According to HSEsol, a (101) slab of lutetium bismuth oxide (Lu2BiO2) in I4/mmm, tetragonal (film thickness 10.9 Å) (remark: doubtful) has a near-Fermi-level density of states (DOS, window half-width ≈ 0.2 eV) of 0.074 states/eV per atom.

According to r2SCAN meta-GGA, the (0001) surface of Au2ZnGa2 in P-3m1 (5.3 Å film) has a near-Fermi-level density of states (DOS, window half-width ≈ 0.2 eV) of 0.471 states/eV per atom.